Simulation summary

With LDA, we obtain for a Br atom occupying a S lattice site (Br_S) in ZnAuRbS2 in C2/m (1/12 substitution) (remark: doubtful: the moment doesn't fit the electron count, so bands are partly filled on this k-mesh) a net μ_spin per cell of 0.815 μB and a maximum atom-resolved spin moment of 0.172 μB.